Within optB88-vdW//r²SCAN+rVV10, the reaction Hf(NMe2)4 → C8H23HfN4* + H* (by C-H scission; Hf(NMe2)4 = tetrakis(dimethylamido)hafnium) at a full inhibitor layer of ethanol (bound by EtOH → C2H5O* + ½ H2; 5.7 per nm²), less one molecule per cell, on pristine Ru(0001) (1.57 nm² cell) (remark: not checked against measurements; the inhibitors move aside, over an unknown barrier) is found to have a ΔE_rxn (separated reactants → adsorbed products) of -0.43 eV.

Within RPBE//rev-vdW-DF2, the reaction Mo(PhEt)2* → Mo(cyclo[C(CHCH3)CHCHCHCHCH])(PhEt)* + H* on Mo(321) (PhEt: ethylbenzene) (remark: this method puts whole depositions too far uphill; close to its periodic image, so may depend on the cell's size) is found to have an energy of reaction with all species adsorbed separately of -0.10 eV.